DFT results

With r2SCAN+rVV10, we obtain for H2O adsorbed on a full inhibitor layer of butyltrihydroxysilane (bound by Si(nBu)(OH)3 + OH* → SiC4H11O3* + H2O; 4.2 per nm²) on amorphous HfO2 with 6.7×10¹⁴ OH/cm² (1.19 nm² surface unit cell) (remark: one patch of a glass that a learned potential made; the reference surface relaxed to a lower form) an adsorption-induced change in cell dipole moment, positive with the positive end outward of -0.01 e Å, a zero-point energy correction to the adsorption energy of 0.12 eV and an entropy change on adsorption (harmonic approximation, 250 °C, 1 bar) of -151 J/(mol K).
With optB88-vdW//r2SCAN+rVV10, we obtain for the reaction MoO2Cl2 → MoO2Cl* + Cl* at a full inhibitor layer of 1,3-diisopropylimidazol-2-ylidene (bound by IiPr → C9H15N2* + ½ H2; 1.7 per nm²), less one molecule per cell, on clean TiN (100) facet (1.78 nm² surface unit cell) (remark: not checked against measurements; its electronic state is in doubt) a transition-state energy referenced to the reactants at infinite separation of -3.82 eV, a transition-state energy relative to the adsorbed state of 0.83 eV, a change in transition-state energy on inhibition, inhibited minus uninhibited, most favourable site on each surface of -0.34 eV and an energy change of reaction from isolated reactants to adsorbed products of -4.10 eV.